Formula  Space group  Functional  Modulus of rigidity [GPa]  Modulus of elasticity in tension [GPa]  Poisson's ratio  D_calc [g cm⁻³]  Bulk modulus −V(∂P/∂V) [GPa]  Universal elastic anisotropy (AU)
Ca(VO)2(PO4)2·4H2O  P1  r²SCAN+U  39.6  102  0.29  2.86  79.5  1.4
EuHg  Pm-3m  r2SCAN meta-GGA  22.4  57.0  0.27  10.2  41.5  0.36